First-principles data

Q: What does DD-RSH-CAM give for Rh on Y's site in rhombohedral YOF (R-3m)?
A: The nearest-neighbour distance dNN of Rh (neighbour: O), charge 0 is 1.95 Å, the off-center distance of the Rh dopant, charge state 0 is 0.23 Å, the nearest-neighbour distance dNN of Rh (neighbour: O), charge -1 is 1.97 Å, the off-center distance of the Rh dopant, charge state -1 is 0.96 Å, the nearest-neighbour distance dNN of Rh (neighbour: O), charge -2 is 2.04 Å and the off-center distance of the Rh dopant, charge state -2 is 1.19 Å.

Q: What does r²SCAN give for rhodium substituting for titanium (Rh_Ti) in tetragonal perovskite PbTiO3?
A: The nearest-neighbour distance dNN of Rh (neighbour: O), charge +2 is 1.80 Å, the off-center distance of the Rh dopant, charge state +2 is 0.34 Å, the nearest-neighbour distance dNN of Rh (neighbour: O), charge +1 is 1.78 Å, the off-center distance of the Rh dopant, charge state +1 is 0.31 Å, the nearest-neighbour distance dNN of Rh (neighbour: O), charge 0 is 1.87 Å and the off-center distance of the Rh dopant, charge state 0 is 0.31 Å.

Task: estimate the HSE result for Rh on Ta's site in ferroelectric LiTaO3 (R3c) (remark: this charge state isn't settled).
Answer: nearest-neighbour distance dNN of Rh (neighbour: O), charge 0 1.81 Å, off-center distance of the Rh dopant, charge state 0 0.05 Å, nearest-neighbour distance dNN of Rh (neighbour: O), charge -1 1.93 Å, off-center distance of the Rh dopant, charge state -1 0.08 Å, nearest-neighbour distance dNN of Rh (neighbour: O), charge -2 2.01 Å and off-center distance of the Rh dopant, charge state -2 0.11 Å